| compound | space group | system | method | remark | result |
|---|---|---|---|---|---|
| the transition state of the gas-phase ligand exchange Ga(C2H5)3 + Si2H6 → GaH(C2H5)2 + CH3CH2SiH2SiH3 | - | singlet path | ωB97X-D3(BJ) | - | Si···C separation in the nascent bond 2.27 Å; Mayer bond order of the forming Si-C bond 0.54 |
| zinc monoselenide | F-43m, cubic | shear displacement of 1/2[1-10] across the (111) slip plane, in the shuffle set, under 2% compressive biaxial strain in the plane | DFT-r2SCAN | not checked against measurements | unstable stacking fault energy γ_usf with in-plane relaxation also allowed 724 mJ/m²; fractional slip displacement at the energy maximum, with lateral as well as normal relaxation 0.5 |
| SiH₂Cl(ads) → SiHCl(ads) + H(ads) on the Mo(110) surface | - | - | RPBE//rev-vdW-DF2 | not checked against measurements | reaction energy relative to isolated adsorbed species, without coadsorbate interactions -0.41 eV |
| isolated system of one neutral vanadium atom and one neutral manganese atom | - | lowest electronic state found, spin-unrestricted | scalar-relativistic ωB97M-V | unlike r2SCAN's | excess of α over β electrons at an interatomic distance of 0.5 Å 0.00 |
| coherently strained W on TiN(111) with a full O monolayer where the next N layer would sit | - | - | rev-vdW-DF2 | the same calculation in r2SCAN+rVV10 missed its lab check on wetting; an idealized termination | formation energy per atom of monolayer 1 relative to the unstrained bulk metal (negative = wetting) 2.39 eV; differential formation energy per atom of monolayer 2 (reference: unstrained bulk metal) -0.01 eV; differential formation energy per atom of monolayer 3 (reference: unstrained bulk metal) 0.64 eV; γ(1 ML/substrate) − γ(bare substrate), with μ_metal = E_bulk 4.96 J/m2; monolayer binding energy per adatom, relative to atoms in vacuum, for the first ML (> 0 if bound) 6.34 eV |
| Al₇N₈Sc | Cm, monoclinic | Na-for-Sc substitution, an ordered alloy | DFT-HSE06 | a charge may not be stable | full width at half maximum of the emission band at 300 K for electron capture at charge -1 0.59 eV |
| isolated system of one neutral iridium atom and one neutral mercury atom | - | lowest electronic state found | scalar-relativistic r2SCAN | - | energy of the next electron configuration found above the lowest at 2.4 Å separation 0.13 eV; energy of the next electron configuration found above the lowest at 2.6 Å separation 0.09 eV |
| 2×1-reconstructed Si(100) slab with both atoms of every dimer singly Cl-terminated | - | surface Si atom (bonded to 3 Si, and to C of the adsorbate; 1.9 Å below the adsorbate-free surface's top heavy atom) beside reacted AlEt3 (split into C4H10AlCl (with Cl from the slab, with no bond to the surface) and C2H5 (on Si)), coverage 0.85 per nm² | HSE06 ΔSCF on r2SCAN+rVV10 geometries | its lab check passed, but had no case like this; other products may be lower | EB(Si 2p3/2) (adsorbate-free surface E_vac = 0, calibrated to one experimental line) 105.05 eV; EB(Si 2p3/2) − EB(substrate Si 2p3/2) -0.02 eV |
| gas-phase transition state leading from CH₃C(O)OH + Si(O)(OSiH₃)₃ to CH₂C(O)OH + Si(OH)(OSiH₃)₃ | - | doublet path; second reactant: a molecular model of a non-bridging oxygen, which is an Si-O radical; surface modeled: silica | ωB97X-D3(BJ) | - | breaking C–H bond length 1.21 Å; Mayer bond order of the breaking C–H bond 0.69; O···H separation in the nascent bond 1.33 Å; Mayer bond order of the forming O-H bond 0.30 |
| amorphous AlOF | - | reaction Al* + 3 F* + 3 H2(g) → Al vacancy + AlH3(g) + 3 HF(g) at a top Al atom (originally bonded to 4 F and 2 O), in a rebuilt form of the surface, 1.39 nm² cell | ωB97M-V//r2SCAN+rVV10 | r2SCAN+rVV10 missed its lab check on which materials etch; one site of one small amorphous model | overall reaction energy per removed atom 10.45 eV |
| 180° domain wall on (100) in polar orthorhombic (Pca21) HfO₂ | - | with the tetragonal pattern kept and the polar layers shifted by half a cell, strained across the polar axis by 0% along a and +1.5% along b | HSE06 on r2SCAN+rVV10 geometries | not checked against measurements; no true barrier, as the top lies below an end in this method | areal energy barrier for the whole domain wall to move by one step, oxygen not leaving its cation tetrahedron -16.0 mJ/m² |
| gaseous GaH(NMe3) | - | name: hydrido(trimethylamine)gallium | CCSD(T)//ωB97X-D3(BJ) | not checked against measurements | IP_vert 7.11 eV; IP_ad 6.70 eV |
| an O vacancy holding one H in amorphous In-Zn oxide (In:Zn = 1:2) | - | mean over sites | r2SCAN + transition-state theory | a learned potential made the glass; not checked against measurements; in r2SCAN it would probably ionise first at some sites | log₁₀ Γ (Γ in s⁻¹), minimum-barrier hop from metal-bonded H to hydroxyl, charge +1, T = 100 °C -2.5; log₁₀ Γ (Γ in s⁻¹), minimum-barrier hop from metal-bonded H to hydroxyl, charge +1, T = 250 °C 1.9; log₁₀ Γ (Γ in s⁻¹), minimum-barrier hop from metal-bonded H to hydroxyl, charge +1, T = 400 °C 4.5 |
| the gas-phase ion-pair formation e⁻ + Ru(EtCp)Et(CO)2 → RuEt(CO)2⁺ + EtCp⁻ + e⁻ | - | - | PBE0-D3(BJ)//ωB97X-D3(BJ) | not checked against measurements | thermodynamic threshold (T = 0 K) 9.07 eV |
| wurtzite beryllium monoxide | - | P-for-O substitution, charge -1, no free-carrier scattering, averaged over directions | PBEsol (partly with r2SCAN force constants) + T-matrix and Boltzmann transport | the same calculation in r2SCAN missed its lab check on dopants that give free carriers; the defect's scattering is probably a little low; the change in the bonds probably reaches beyond the atoms calculated | κL at 300 K with 1 × 10¹⁷ defects/cm³ 370 W/mK; lattice component of the thermal conductivity at 300 K with 1 × 10¹⁸ defects per cm³ 365 W/mK; phonon thermal conductivity at 300 K and a defect density of 1 × 10¹⁹ cm⁻³ 322 W/mK; lattice heat conductivity for 1 × 10²⁰ defects per cubic centimetre at 300 K 180 W/mK; kL (300 K, defect conc. 1e21 cm⁻³) 65.5 W/mK |
| germanium | - | Ge vacancy neighboring a B substitutional, at the measured lattice, charge 0, spin 1/2, about Cs symmetry, nucleus: Ge with 3 Ge at 2.45 to 2.47 Å, with the most spin | r2SCAN on HSE06 geometries | sensitive to the k-mesh | atomic spin population (Voronoi partitioning) 0.415 electrons |
| silanol-terminated SiO₂(101) in the α-cristobalite structure, αOH = 4.9 OH/nm² (single silanols only) | - | reaction O-SiH2(NEt2)* + H2O + H2O → O-SiH2(OH)* + HNEt2 + H2O (co-reactant's ligand exchange; following O-H* + SiH2(NEt2)2 → O-SiH2(NEt2)* + HNEt2; the grafted Si is bonded to one O of the surface), 1.63 nm² cell | r2SCAN+rVV10 | this method missed its lab check on barriers; a higher saddle may lie on the way | activation barrier relative to the adsorbed state 0.94 eV; ΔETS with reactants at infinite separation as reference -0.20 eV; reverse barrier height with respect to an intermediate 1.02 eV |
| elemental ruthenium | P6₃/mmc, hexagonal | in shear on (11-22) along [11-2-3], other stresses relaxed | DFT-r2SCAN | not checked against measurements | engineering shear strain γ at the ideal shear strength 17.5 % |
| brookite TiO₂ supercell of 16 formula units with 2 Ti replaced by Lu and 1 O removed | - | lowest arrangement found, stress-free, space group P1 | r2SCAN+rVV10 | not checked against measurements; the brookite cell's phonons weren't tested | average length of the bonds to titanium 1.926 Å; ECN of Ti 5.4; average length of the bonds to lutetium 2.160 Å; ECN of Lu 5.9 |
| N_O defect in amorphous InGaZnO₄ with a low mass density of 4.75 g cm⁻³ | - | at an O site originally bonded to Ga at 1.83 Å, Ga at 1.85 Å, Zn at 1.90 Å, Fermi level at the conduction band minimum, against ½N2 and ½O2 | DFT-HSE06 | a learned potential made the glass; not checked against measurements, and a related check on crystals missed; one site in one model | ΔEf (charge -1) 4.37 eV |
| CCHCHCCO(a) → CCHCHC(a) + CO(a) on the rhodium (211) surface | - | - | optB88-vdW//rev-vdW-DF2 | not checked against measurements | reaction energy relative to isolated adsorbed species, without coadsorbate interactions -0.94 eV |
| Ir₃Si₅Y₂ | Ibam, orthorhombic | r2SCAN structure, axes c < a < b | r2SCAN + Boltzmann transport with a constant mean free path | not checked against measurements | transverse Lorentz-force magnetoresistance Δρ/ρ (mean over three axes, B × MFP = 100 T nm) 4.2 %; transverse Lorentz-force magnetoresistance Δρ/ρ (mean over three axes, B × MFP = 1000 T nm) 88 %; orbital LMR at B × MFP = 100 T nm (mean of three axes) 2.1 %; orbital LMR at B × MFP = 1000 T nm (mean of three axes) 28 % |
| amorphous gallium-zinc oxide (1:2 Ga:Zn) | - | O atom (bonded to 1 Ga and 2 Zn at 1.82 to 1.96 Å), defect-free, quenched sample 1 | LAK on r2SCAN geometries | such values missed their lab check; a learned potential made the glass | ¹⁷O QCC (C_Q) 4.17 MHz |
| SiH₃ adlayer on Si-terminated NiSi₂(111) | - | 1.15 nm² cell | rev-vdW-DF2 | not checked against measurements | E_form per adsorbate (mean, 7.8 nm⁻², reference states SiH₄(g), H₂(g)) -0.31 eV; E_form per adsorbate (mean, 8.7 nm⁻², reference states SiH₄(g), H₂(g)) -0.05 eV; E_form per adsorbate (mean, 9.5 nm⁻², reference states SiH₄(g), H₂(g)) 0.17 eV |